DFT results

compound	symmetry	system	method	density of states within about 0.2 eV of the Fermi level [states/eV per atom]
In$_2$La$_6$Sb	-	(10$\bar{1}$0) thin film, about 8 Å thick (on the ordered crystal's own axes), with Al for the outermost In	AM05	1.583
rhombohedral Ni$_3$Se$_2$	-	(0001) surface, 14.2 Å film	LDA	0.748
TaGe$_2$	P6$_2$22, #180	-	r2SCAN	0.359
NbHf$_3$VC$_5$	Imm2, #44	(010) surface, 9.0 Å film	rev-vdW-DF2	0.229